Simulation summary

DFT-r2SCAN run on C at the bcc Mo Σ3(110) twist grain boundary, 1 solute atom per 0.84 nm² (remark: this method missed its lab check) finished: segregation energy from an interstitial site in bulk Mo (negative if bound) (most stable site) = -1.27 eV
DFT-PBEsol run on N at the Mo(110)/TiN(111) coincidence interface with Ti-terminated TiN, area per solute 0.98 nm², supercell with 14:13 surface cells, rotation angle 0.8°, in-plane strains in TiN of 0.2% and -2.7% (remark: not checked against measurements; an idealized interface, with no sites tried inside the TiN) finished: segregation energy from an interstitial site in bulk Mo (negative if bound) (most stable site) = -2.74 eV
DFT-r2SCAN run on hydrogen at the coincidence-lattice interface of molybdenum (110) with the (0001) face of β-phase Si3N4, area per solute 1.05 nm², supercell with 15:2 surface cells, rotation angle 19.5°, in-plane strains in Si3N4 of 3.6% and 1.5% (remark: not checked against measurements; an idealized interface, with no sites tried inside the Si3N4) finished: segregation energy from an interstitial site in bulk Mo (negative if bound) (most stable site) = -1.09 eV
DFT-r2SCAN run on N at the Mo/SiO2 coincidence phase boundary, (110) plane of Mo against the O-terminated (0001) plane of α-quartz SiO2, solute occupying the most compressed Mo site, one per 1.19 nm², surface cells matched 17:6, rotated by 4.7°, SiO2 strained -0.9% and -4.3% (remark: not checked against measurements; an idealized interface, with no sites tried inside the SiO2; the partner has distorted; the solute relaxes over 1 Å off that site) finished: segregation energy from an interstitial site in bulk Mo (negative if bound) = -1.61 eV
DFT-r2SCAN run on carbon at the coincidence-lattice interface between Mo(110) and bcc Ta(110), site: most stable interstitial, area per solute: 0.63 nm², matched surface cells: 9:8, rotation: 19.5°, Ta strain: 1.1% and 1.1% (remark: not checked against measurements; an idealized interface, with no sites tried inside the Ta; an atom of the conductor has entered the other material) finished: segregation energy from an interstitial site in bulk Mo (negative if bound) = -1.41 eV
DFT-r2SCAN run on H at the coincidence interface of Mo(110) with Ta-terminated WC-type TaN(0001), most stable interstitial site, one solute atom per 1.05 nm², matched at 15:14 surface cells, rotated by 0.4°, TaN strained by 1.4% and -0.7% (remark: not checked against measurements; an idealized interface, with no sites tried inside the TaN) finished: segregation energy from an interstitial site in bulk Mo (negative if bound) = -0.82 eV
RPBE run on H at the coincidence interface of Mo(110) with Al-terminated α-Al2O3(0001), one solute atom per 0.77 nm², matched at 11:4 surface cells, rotated by 7.1°, Al2O3 strained by 2.4% and -3.9% (remark: not checked against measurements; an idealized interface, with no sites tried inside the Al2O3; the cell's two interfaces act on each other across the thin layer) finished: segregation energy from an interstitial site in bulk Mo (negative if bound) (most stable site) = -1.14 eV
DFT-r2SCAN run on C at the coincidence boundary between Mo (110) and Ru (0001), site: most stable interstitial, area per solute: 1.05 nm², matched surface cells: 15:16, rotation: 24.7°, Ru strain: 3% and 0.9% (remark: not checked against measurements; an idealized interface, with no sites tried inside the Ru) finished: segregation energy from an interstitial site in bulk Mo (negative if bound) = -1.24 eV
DFT-PBEsol run on N at the coincidence interface of Mo(110) with Ti(0001), one solute atom per 1.05 nm², matched at 15:14 surface cells, rotated by 0.4°, Ti strained by 1.4% and -0.6% (remark: not checked against measurements; an idealized interface, with no sites tried inside the Ti; the partner has distorted) finished: segregation energy from an interstitial site in bulk Mo (negative if bound) (most stable site) = -3.74 eV
DFT-r2SCAN run on H at the coincidence interface of Mo(110) with Si-terminated 3C-SiC(111), one solute atom per 0.84 nm², matched at 6:5 surface cells, rotated by 19.5°, SiC strained by 2.3% and 0.2% (remark: not checked against measurements; an idealized interface, with no sites tried inside the SiC) finished: segregation energy from an interstitial site in bulk Mo (negative if bound) (most stable site) = -0.75 eV